Simulation summary

monoclinic hafnium dioxide in #14, pair made of a vacant oxygen site and a substitutional nitrogen impurity at the oxygen site, on the O site with 4 Hf neighbours at a mean 2.20 Å and the O site with 4 Hf neighbours at a mean 2.20 Å, net spin 1 μB at charge 0 and 0 μB at charge -1, in a metastable form at charge 0 by HSE06 (remark: such barriers missed their lab check, and real ones can be far lower) => classical thermal barrier for electron capture from the 1D configuration-coordinate model, starting charge state 0 0.18 eV, Marcus activation energy for electron capture by the defect in charge state 0 0.16 eV
alpha-Al2O3 in R-3c, La on Al's site, net spin 2 μB at charge +2 and 1 μB at charge +1 by HISS (remark: the carrier changes its orbital on the way; from an extrapolated curve; such barriers missed their lab check, and real ones can be far lower) => classical hole trapping barrier from configuration-coordinate potential energy curves, defect charge +1 before capture 0.09 eV